With HSE06 ΔSCF on r2SCAN geometries, we obtain for a Zn atom (neighbours O at 1.97, 1.99 and 1.99 Å; H at 1.63 Å; nearest metal Zn at 2.84 Å; 1.63 Å from the defect) at interstitial H (charge -1; as H on metal; nearest metals Zn at 1.6 Å, Zn at 1.7 Å, Ga at 3.1 Å, In at 3.3 Å and In at 3.3 Å) in amorphous InGaZnO_x (In/Ga/Zn molar ratio 3/1/2) (remark: not checked against measurements; a learned potential made the glass; usually not the lowest form at this charge; without the cell's charged background, about 0.2 eV higher per unit of positive charge) a core-electron binding energy shift ΔCEBE of Zn 2p from the Zn mean in the defect-free film of -0.14 eV.
Calculations on a Zn atom (neighbours O at 1.98, 2.07 and 2.14 Å; H at 1.86 Å; nearest metal Ga at 2.50 Å; 1.41 Å from the defect) at an O vacancy holding one H (charge -1; as H on metal; the missing O was bonded to 1 In, 1 Ga and 2 Zn; nearest metals Zn at 1.4 Å, Ga at 1.6 Å, Zn at 2.3 Å, In at 2.4 Å and Ga at 3.4 Å) in amorphous InGaZnO_x (In/Ga/Zn molar ratio 1/3/2) with r2SCAN ΔSCF (remark: not checked against measurements; a learned potential made the glass; it may ionize in a larger cell; metals trap two of the electrons, and in HSE06 such forms are almost never as stable as charge +1; without the cell's charged background, about 0.2 eV higher per unit of positive charge) yield a core-electron binding energy shift ΔCEBE of Zn 2p from the Zn mean in the defect-free film of -0.33 eV.
With r2SCAN ΔSCF, we obtain for a Zn atom (with a share of the trapped electrons; neighbours O at 1.95, 2.00 and 2.09 Å; nearest metal Zn at 2.50 Å; 1.59 Å from the defect) at an O vacancy (charge 0; the missing O was bonded to 1 In, 1 Ga and 2 Zn; nearest metals Zn at 1.6 Å, Ga at 1.8 Å, Zn at 1.8 Å, In at 2.9 Å and Zn at 3.4 Å) in amorphous InGaZnO_x (In/Ga/Zn molar ratio 2/1/2) (remark: not checked against measurements; a learned potential made the glass) a core-electron binding energy shift ΔCEBE of Zn 2p from the Zn mean in the defect-free film of -0.20 eV.
Calculations on the metal atom (of those within 4 Å) whose 1s level changes most at interstitial H (charge +1) in a-InGaZnO$_4$ obtained at a quenching rate of 3 K ps⁻¹ with LAK ΔSCF on r2SCAN geometries (remark: not checked against measurements; a learned potential made the glass; without the cell's charged background, about 0.2 eV higher per unit of positive charge; most sites include a lasting rearrangement of the glass) yield a Zn 2p core-level shift (CLS) averaged over 6 Zn sites and referenced to the mean Zn binding energy in the defect-free film of 0.17 eV, a Zn 2p XPS binding-energy shift from the element's average in the defect-free film (lowest of 6 sites occupied by Zn) of -0.20 eV and a highest Zn 2p core-level shift among 6 Zn sites, relative to the mean Zn 2p binding energy of the defect-free film of 0.72 eV.